With rev-vdW-DF2, we obtain for the band of the rock of CH3 bonded to Si (the 2nd highest in wavenumber of 3 such; one mode per cell) at the reacting site after the step O-H* + SiMe3(NEt2) → O-SiMe2(NEt2)* + CH4 on amorphous SiO2 slab bearing 4.1 OH per square nanometer of surface (1.5 nm² cell) (remark: such values missed their lab check in r2SCAN+rVV10; one small patch, and a learned potential made the glass; the product may have lower forms) a harm. freq. of 731 cm^-1.